NbBSe in R3̄m, no. 166, +1.5% uniaxial strain along [1-100] by rVV10 → theoretical band-gap energy 0.00 eV
ordered ZnS₀.₂₅Se₀.₂₅Te₀.₅ in Cm, no. 8, +3% uniaxial strain along [010] by DFT-HSE06 → theoretical band-gap energy 1.24 eV